First-principles data

When Li3GaP2 [Cmce] is calculated with DFT (r2SCAN), the modulus of rigidity (G) is 43 GPa and the modulus of elasticity in tension is 100 GPa.

We ran r²SCAN+rVV10 on copper disulphide (CuS2) [Pa-3] and found that its modulus of rigidity (G) is 41 GPa and its modulus of elasticity in tension is 106 GPa.

We ran DFT-PBEsol on Ti2W8Fe5 [P42/mnm] and found that its modulus of rigidity (G) is 133 GPa and its modulus of elasticity in tension is 343 GPa.

We ran DFT (r2SCAN) on ThMnSiH [P4/nmm] and found that its modulus of rigidity (G) is 62 GPa and its modulus of elasticity in tension is 153 GPa.

We ran DFT (r2SCAN) on ZrCo5Rh4 [P4/m] and found that its modulus of rigidity (G) is 82 GPa and its modulus of elasticity in tension is 217 GPa.

When CoFe2In3AlO10 [R3m] is calculated with r²SCAN+U, the modulus of rigidity (G) is 70 GPa and the modulus of elasticity in tension is 188 GPa.

We ran DFT-PBEsol on NaCa3Mn8Si8 [P4/mmm] and found that its modulus of rigidity (G) is 61 GPa and its modulus of elasticity in tension is 152 GPa.

When CdAl2SnAs4 [Pmn2_1] is calculated with r²SCAN+rVV10, the modulus of rigidity (G) is 33 GPa and the modulus of elasticity in tension is 85 GPa.

We ran r²SCAN+rVV10 on SbB2O3F3 [P1] and found that its modulus of rigidity (G) is 24 GPa and its modulus of elasticity in tension is 59 GPa.

When Mn3Ni3N2 [C2] is calculated with DFT (r2SCAN), the modulus of rigidity (G) is 63 GPa and the modulus of elasticity in tension is 162 GPa.

When KInSe2 [C2/c] is calculated with r²SCAN+rVV10, the modulus of rigidity (G) is 8 GPa and the modulus of elasticity in tension is 23 GPa.

We ran DFT (r2SCAN) on La4Co5Ru [P-1] and found that its modulus of rigidity (G) is 14 GPa and its modulus of elasticity in tension is 39 GPa.

We ran DFT-PBEsol on NiNbN2 [R-3m] and found that its modulus of rigidity (G) is 50 GPa and its modulus of elasticity in tension is 140 GPa.

We ran DFT (r2SCAN) on NaC4O3N2H4Br [C2/c] and found that its modulus of rigidity (G) is 9 GPa and its modulus of elasticity in tension is 23 GPa.

We ran r²SCAN+rVV10 on indium orthovanadate-III and found that its modulus of rigidity (G) is 45 GPa and its modulus of elasticity in tension is 116 GPa.

We ran r²SCAN+U on Li6Ni3Fe5CrO15 [P-1] and found that its modulus of rigidity (G) is 90 GPa and its modulus of elasticity in tension is 225 GPa.